Calculated properties

The reaction Si-O + HF → Si-F + H-O of one molecule with one Si-O bond in Si4O5N2 (amorphous) (for one representative 1.61 Å Si–O bond, attacked Si coordinated by 2 O and 2 N, leaving O by 2 Si, Si–O–Si angle 167°) was studied in rev-vdW-DF2 on r²SCAN+rVV10 geometries (remark: barely checked against measurements; a learned potential made the glass; other bonds change too; probably about 0.2 eV too low, to judge by coupled cluster on molecules; a higher saddle may lie on the way), where its transition-state energy relative to the gas-phase molecule and pristine glass equals 1.04 eV and its activation barrier ΔE‡ referenced to the molecule's most stable precursor state at the bond equals 1.35 eV. The reaction Hf(NMe2)4 → Hf(NMe2)3* + NMe2* (Hf(NMe2)4 = tetrakis(dimethylamido)hafnium) at a full inhibitor layer of benzotriazole (bound by benzotriazole → C6H5N3*; 1.9 per nm²) on clean Ru(0001) surface (A = 1.57 nm² per cell) was studied in optB88-vdW//r²SCAN+rVV10 (remark: not checked against measurements; an unconfirmed saddle), where its transition-state level, with the zero of energy at the separated reactants equals -0.76 eV, its reaction barrier from the adsorbed state equals 0.53 eV and its TS energy on the inhibited surface relative to that on the uninhibited surface, each at its best site equals 1.80 eV. The reaction Ru(tmm)(CO)3 → Ru(tmm)(CO)2* + CO* (Ru(tmm)(CO)3 = tricarbonyl(trimethylenemethane)ruthenium) at a full inhibitor layer of 1-hexyne (bound by BuCCH → C6H9* + ½ H2; 6.1 per nm²), less one molecule per cell, on bare Cu(111) (1.48 nm² cell) was studied in r²SCAN+rVV10 (remark: not checked against measurements; the inhibitors move aside, over an unknown barrier; the top may be a constrained point on the way into the layer), where its transition-state level, with the zero of energy at the separated reactants equals 1.10 eV and its TS energy on the inhibited surface relative to that on the uninhibited surface, each at its best site equals 1.85 eV. The reaction O-H* + Hf(MeCp)2Me(OMe) → O-Hf(MeCp)2(OMe)* + CH4 (Hf(MeCp)2Me(OMe) = methoxo(methyl)bis(methylcyclopentadienyl)hafnium) at a full inhibitor layer of bis(dimethylamino)dimethylsilane (bound by SiMe2(NMe2)2 + H* → SiC4H12N* + C2H7N; 1.7 per nm²) on amorphous HfO2 film surface with an areal OH density of 6.7/nm² (A = 1.19 nm² per cell) was studied in rev-vdW-DF2//r²SCAN+rVV10 (remark: not checked against measurements; a surface atom is drawn up, over an unknown barrier; an unconfirmed saddle; one patch of a glass that a learned potential made), where its transition-state level, with the zero of energy at the separated reactants equals 1.54 eV, its reaction barrier from the adsorbed state equals 2.12 eV and its TS energy on the inhibited surface relative to that on the uninhibited surface, each at its best site equals 1.95 eV. The reaction Ru(dmbd)(CO)3 → Ru(dmbd)(CO)2* + CO* (Ru(dmbd)(CO)3 = tricarbonyl(2,3-dimethylbutadiene)ruthenium) at a full inhibitor layer of ethanol (bound by EtOH → C2H5O* + ½ H2; 6.7 per nm²) on bare TiN(100) surface (A = 1.78 nm² per cell) was studied in rev-vdW-DF2//r²SCAN+rVV10 (remark: not checked against measurements; an unconfirmed saddle), where its transition-state level, with the zero of energy at the separated reactants equals 1.80 eV, its reaction barrier from the adsorbed state equals 2.17 eV and its TS energy on the inhibited surface relative to that on the uninhibited surface, each at its best site equals 2.36 eV. The reaction N2(g) → N2* (addition to dangling bonds; one N atom bonds to each site) at two neighbouring atoms of a step's edge (bare Si and bare Si) on 4H-polytype SiC, (000-1) surface with bilayer steps, remaining dangling bonds terminated by H (A = 2.62 nm² per surface cell) was studied in HSE06-D3(BJ)//r²SCAN+rVV10 (remark: r2SCAN+rVV10 missed its lab check on barriers; a spin crossing wasn't calculated; a structure isn't fully relaxed; its electronic state is in doubt), where its ΔE‡ measured from the infinitely separated reactants equals 0.08 eV. Within PBE0-D3(BJ) on r²SCAN+rVV10 geometries, the reaction Si-O + H2O → Si-OH + H-O of one molecule with one Si-O bond in hybrid organosilica glass (SiCOH) with CH2 substituted for one in four bridging oxygens (simulation cell Si32C16O48H32) (for one representative 1.63 Å Si–O bond, attacked Si coordinated by 2 O and 2 C, leaving O by 2 Si, Si–O–Si angle 145°) (remark: barely checked against measurements; the glass is a bond-switching model; probably about 0.2 eV too low, to judge by coupled cluster on molecules) is found to have a transition-state energy relative to the gas-phase molecule and pristine glass of 1.50 eV and an activation barrier ΔE‡ referenced to the molecule's most stable precursor state at the bond of 2.01 eV. Within r²SCAN+rVV10, the reaction Hf(NMe2)4 → C8H23HfN4* + H* (by C-H scission; Hf(NMe2)4 = tetrakis(dimethylamido)hafnium) at a full inhibitor layer of hexafluoroacetylacetone (enol) (bound by Hhfac → C5HO2F6* + ½ H2; 2.0 per nm²) on bare W(110) (1.48 nm² cell) (remark: not checked against measurements; the inhibitors move aside, over an unknown barrier) is found to have a transition-state level, with the zero of energy at the separated reactants of -0.58 eV, a reaction barrier from the adsorbed state of 0.50 eV and a TS energy on the inhibited surface relative to that on the uninhibited surface, each at its best site of 3.04 eV. The etch step (*Si)3SiF + FNO(g) → (*Si)2SiF2 + *Si(NO) (FNO breaking the Si-Si back bond) on Si(111) capped by a monolayer of F, one on each topmost Si (surface area of 1.15 nm² per cell) was studied in RPBE//r²SCAN+rVV10 (remark: r2SCAN+rVV10 missed its lab check on barriers; a lower path may exist; a structure isn't fully relaxed; the path was followed in a higher electronic state), where its relative energy of the transition state, with the separated reactants as zero equals 0.32 eV. Within ωB97M-V//r²SCAN+rVV10, the reaction CoCp(CO)2 → Co(C5H5)(CO)* + CO (CoCp(CO)2 = dicarbonyl(cyclopentadienyl)cobalt) on amorphous Al2O3 film surface with an areal OH density of 7.2/nm² (A = 1.11 nm² per cell) (remark: r2SCAN+rVV10 missed its lab check on barriers; its electronic state is in doubt; one patch of a glass that a learned potential made; the slab has a lower form) is found to have a transition-state level, with the zero of energy at the separated reactants of 0.40 eV. The reaction Ge-O + H2O → Ge-OH + H-O of one molecule with one Ge-O bond in GeO2 (amorphous) (scission of a representative 1.76 Å bond, with 4 O around the attacked germanium and 2 Ge subtending 126° at the leaving oxygen) was studied in r²SCAN on r²SCAN+rVV10 geometries (remark: barely checked against measurements; a learned potential made the glass; probably about 0.2 eV too low, to judge by coupled cluster on molecules; the highest of 2 saddles), where its transition-state energy relative to the gas-phase molecule and pristine glass equals 0.92 eV. Within optB88-vdW//r²SCAN+rVV10, the reaction O-H* + HfI4 → O-HfI3* + HI at a full inhibitor layer of bis(dimethylamino)dimethylsilane (bound by SiMe2(NMe2)2 + H* → SiC4H12N* + C2H7N; 2.1 per nm²), less one molecule per cell, on amorphous SiO2 film surface with an areal OH density of 4.1/nm² (A = 1.45 nm² per cell) (remark: not checked against measurements; an unconfirmed saddle; one patch of a glass that a learned potential made; the reference layer relaxed to a lower form; the slab has a lower form) is found to have a transition-state level, with the zero of energy at the separated reactants of -0.36 eV, a reaction barrier from the adsorbed state of 0.44 eV and a TS energy on the inhibited surface relative to that on the uninhibited surface, each at its best site of 0.51 eV. The reaction [C5HF6O2]* + Mo(CO)6 → [C5HF6O2]Mo(CO)5* + CO at a full inhibitor layer of hexafluoroacetylacetone (enol) (bound by Hhfac + NH2* → C5HO2F6* + NH3; 1.7 per nm²) on amorphous Si3N4 film surface with NH2 and NH site densities of 4.3 and 4.3 nm⁻², respectively (A = 1.16 nm² per cell) was studied in HSE06-D3(BJ)//r²SCAN+rVV10 (remark: not checked against measurements; its edge-sharing tetrahedra may be unusually reactive; one patch of a glass that a learned potential made; the slab has a lower form), where its transition-state level, with the zero of energy at the separated reactants equals 1.33 eV, its reaction barrier from the adsorbed state equals 1.74 eV, its energy of the adsorbed products relative to the separated reactants equals 0.84 eV and its E(separated products) − E(separated reactants) equals 1.00 eV. Within optB88-vdW//r²SCAN+rVV10, the reaction O-[C3H9Si]* + Hf(NMe2)4 → O-Hf(NMe2)3* + [C3H9Si]NMe2 (Hf(NMe2)4 = tetrakis(dimethylamido)hafnium) at a full inhibitor layer of (dimethylamino)trimethylsilane (bound by SiMe3(NMe2) + H* → SiC3H9* + C2H7N; 2.7 per nm²), less one molecule per cell, on a-WO3 with 4.1 OH/nm² (W native oxide model) (A = 1.46 nm² per cell) (remark: not checked against measurements; from a constrained structure, not a true saddle; one patch of a glass that a learned potential made; the constraint may raise the top) is found to have a transition-state level, with the zero of energy at the separated reactants of 1.32 eV and a reaction barrier from the adsorbed state of 2.35 eV. Within PBE0-D3(BJ) on r²SCAN+rVV10 geometries, the reaction Si-C + NH3 → Si-NH2 + H-C of one molecule with one Si-C bond in amorphous SiCN:H dielectric whose H atomic fraction is 21% (represented by Si46N32C26H28) (at a typical Si–C linkage of 1.9 Å, target Si bonded to 2 N and 2 C, leaving C to 2 H and 2 Si, with Si–C–X angles of 107°, 110° and 112°) (remark: barely checked against measurements; the glass is a bond-switching model; this glass's gap and easiest reactions may be those of defects; probably about 0.2 eV too low, to judge by coupled cluster on molecules; the highest of 2 saddles; a higher saddle may lie on the way) is found to have a transition-state energy relative to the gas-phase molecule and pristine glass of 2.29 eV. The reaction Si-O + HCl → Si-Cl + H-O of one molecule with one Si-O bond in fluorosilicate glass (SiOF) with 7 atomic percent fluorine (model composition Si36F8O68) (mean value for 3 representative bonds) was studied in r²SCAN+rVV10 (remark: barely checked against measurements; the glass is a bond-switching model; probably about 0.2 eV too low, to judge by coupled cluster on molecules; at some sites the attacked bond doesn't fully break), where its transition-state energy relative to the gas-phase molecule and pristine glass equals 1.62 eV and its activation barrier ΔE‡ referenced to the molecule's most stable precursor state at the bond equals 1.61 eV.